First-principles data

BaW2O6 (space group C2/m) | r2SCANh | formation energy: -2.53 eV per atom